We ran r2SCAN+rVV10 on the reaction Mo(CO)2(NO)* + H2 → Mo(CO)(NO)(H2)* + CO on amorphous SiO2 with 4.1 OH per nm², carrying the product of O-H* + Mo(MeCp)(CO)2(NO) → O-Mo(CO)2(NO)* + MeCpH (surface cell area 1.45 nm²) (remark: one patch of a glass that a learned potential made; the saddle may be that of another motion; the slab has a lower form) and found that its Mo-H distance at the transition state (a bond that the reaction forms) is 1.73 Å, its Mo-C distance at the transition state (a bond that the reaction breaks) is 3.67 Å, its lower bound on the transition state's imaginary frequency is 37 cm-1 and its zero-point correction to the transition-state energy (relative to the separated reactants) is 0.08 eV.